DFT results

Formula  Method  Remark  SD over sites of the lowest one-hop vacancy diffusion barrier, charge state +2 [eV]
O-site vacancy in an amorphous InGaZnO4 model cooled at 270 K/ps  HSE06 (relaxed in HSE06)  a learned potential made the glass; not checked against measurements  0.31